DFT results

## bare Si(100)-p(2×2), buckled-dimer reconstruction, reaction MoO2Cl2 → MoO2Cl* + Cl* (dissociative adsorption), 1.18 nm² cell
r2SCAN+rVV10 results
zero-point vibrational energy (ZPVE) correction to the reaction energy of the product relative to the separated reactants: 0.04 eV